RuMnO4 (I4_1md, no. 109) was studied in r2SCAN, where its site magnetic moment (max.) equals 2.47 μ_B, its magnetization equals 0.00 T and its abs(P(E_F)) equals 0.00 %.
SnIrZr2 (Fm-3m, no. 225) was studied in r2SCAN (remark: the magnetic order is undecided), where its site magnetic moment (max.) equals 0.49 μ_B, its magnetization equals 0.08 T, its abs(P(E_F)) equals 15 % and its energy gain of the FM state over the most stable alternative spin configuration equals -2 meV per magnetic atom.
ScY3Si3 (Pnma, no. 62) was studied in r2SCAN (remark: the magnetic order is undecided), where its site magnetic moment (max.) equals 0.12 μ_B, its magnetization equals 0.07 T, its abs(P(E_F)) equals 14 % and its energy gain of the FM state over the most stable alternative spin configuration equals 2 meV per magnetic atom.
Within r2SCAN, Al2CuMn3Ge2 (P-4m2, no. 115) is found to have a site magnetic moment (max.) of 3.28 μ_B, a magnetization of 0.37 T, an abs(P(E_F)) of 12 % and an energy gain of the FM state over the most stable alternative spin configuration of -144 meV per magnetic atom.
Within r2SCAN+U, NiSi2O5 (Pbcm, no. 57) is found to have a site magnetic moment (max.) of 1.70 μ_B, a magnetization of 0.00 T and an energy gain of the FM state over the most stable alternative spin configuration of -1 meV per magnetic atom.
VMgBaF6 (P2_1/c, no. 14) was studied in r2SCAN+U, where its site magnetic moment (max.) equals 2.25 μ_B, its magnetization equals 0.00 T and its energy gain of the FM state over the most stable alternative spin configuration equals -10 meV per magnetic atom.
CrSO4F (C2/c, no. 15) was studied in r2SCAN+U, where its site magnetic moment (max.) equals 2.39 μ_B, its magnetization equals 0.00 T and its energy gain of the FM state over the most stable alternative spin configuration equals -4 meV per magnetic atom.
Mn23Ni7O40 (P-1, no. 2) was studied in r2SCAN+U, where its site magnetic moment (max.) equals 3.98 μ_B, its magnetization equals 1.25 T and its energy gain of the FM state over the most stable alternative spin configuration equals -31 meV per magnetic atom.
Within r2SCANh, CoMnAs (F-43m, no. 216) is found to have a site magnetic moment (max.) of 4.03 μ_B, a magnetization of 0.02 T and an energy gain of the FM state over the most stable alternative spin configuration of -21 meV per magnetic atom.
Fe4W3Ti (Im-3m, no. 229) was studied in r2SCAN, where its site magnetic moment (max.) equals 2.09 μ_B, its magnetization equals 0.67 T, its abs(P(E_F)) equals 46 % and its energy gain of the FM state over the most stable alternative spin configuration equals 22 meV per magnetic atom.
Mo2TaO6 (Pna2_1, no. 33) was studied in r2SCAN+U, where its site magnetic moment (max.) equals 1.67 μ_B, its magnetization equals 0.00 T and its energy gain of the FM state over the most stable alternative spin configuration equals -6 meV per magnetic atom.
MnCr2Ge (I4/mmm, no. 139) was studied in r2SCAN, where its site magnetic moment (max.) equals 3.35 μ_B, its magnetization equals 0.58 T and its abs(P(E_F)) equals 23 %.
Within r2SCAN+U, Sc3NiO6 (R3, no. 146) (remark: the magnetic order is undecided) is found to have a site magnetic moment (max.) of 1.70 μ_B, a magnetization of 0.11 T and an energy gain of the FM state over the most stable alternative spin configuration of 0.0 meV per magnetic atom.
Within r2SCAN+rVV10, FeLa2S4 (C2/m, no. 12) is found to have a site magnetic moment (max.) of 3.25 μ_B, a magnetization of 0.00 T and an energy gain of the FM state over the most stable alternative spin configuration of -42 meV per magnetic atom.
MoNbZrS5 (P3, no. 143) was studied in r2SCAN+rVV10 (remark: the magnetic order is undecided), where its site magnetic moment (max.) equals 0.32 μ_B, its magnetization equals 0.00 T, its abs(P(E_F)) equals 0.00 % and its energy gain of the FM state over the most stable alternative spin configuration equals -3 meV per magnetic atom.
Within r2SCAN, RuBa3O5 (P4/mmm, no. 123) (remark: the magnetic order is undecided) is found to have a site magnetic moment (max.) of 1.12 μ_B, a magnetization of 0.16 T, an abs(P(E_F)) of 91 % and an energy gain of the FM state over the most stable alternative spin configuration of 0.0 meV per magnetic atom.
Within r2SCAN+U+rVV10, V3LiOF11 (P2_1, no. 4) (remark: the magnetic order is undecided) is found to have a site magnetic moment (max.) of 0.78 μ_B, a magnetization of 0.00 T and an energy gain of the FM state over the most stable alternative spin configuration of -2 meV per magnetic atom.
Within r2SCAN, RbTiCdAs2 (I-4m2) (remark: the magnetic order is undecided) is found to have a site magnetic moment (max.) of 0.90 μ_B, a magnetization of 0.09 T, an abs(P(E_F)) of 99 % and an energy gain of the FM state over the most stable alternative spin configuration of 1 meV per magnetic atom.
Within r2SCAN, Al2Mn (C2/c, no. 15) is found to have a site magnetic moment (max.) of 3.02 μ_B, a magnetization of 0.00 T, an abs(P(E_F)) of 0.00 % and an energy gain of the FM state over the most stable alternative spin configuration of -123 meV per magnetic atom.
Within r2SCAN+U, CuBeO2 (P42/mmc) is found to have a site magnetic moment (max.) of 0.65 μ_B, a magnetization of 0.00 T and an energy gain of the FM state over the most stable alternative spin configuration of -11 meV per magnetic atom.
Within r2SCAN+rVV10, HfMn2Se4 (P-3m1, no. 164) is found to have a site magnetic moment (max.) of 3.97 μ_B, a magnetization of 0.00 T and an energy gain of the FM state over the most stable alternative spin configuration of -381 meV per magnetic atom.
Nb2TiMg (P4/nmm, no. 129) was studied in r2SCAN (remark: the magnetic order is undecided), where its site magnetic moment (max.) equals 0.60 μ_B, its magnetization equals 0.01 T, its abs(P(E_F)) equals 1 % and its energy gain of the FM state over the most stable alternative spin configuration equals -1 meV per magnetic atom.
MgCoPt2 (P4/mmm) was studied in PBEsol, where its site magnetic moment (max.) equals 1.98 μ_B, its magnetization equals 0.00 T, its abs(P(E_F)) equals 0.00 % and its energy gain of the FM state over the most stable alternative spin configuration equals -12 meV per magnetic atom.
Within r2SCAN, Cr2Ge (Cmcm, no. 63) is found to have a site magnetic moment (max.) of 3.29 μ_B, a magnetization of 0.00 T and an abs(P(E_F)) of 0.00 %.